First-principles data

compound, space group, method, result, expt.
Cs5P5Se12, P-4, optB88-vdW, enthalpy of formation -0.64 eV atom⁻¹, -
fluorite-type lead difluoride, -, DFT (r2SCAN), compression modulus 77 GPa, "bulk modulus 61.07 GPa (fluorite, single crystal, 300 K, adiabatic, ultrasonic pulse)"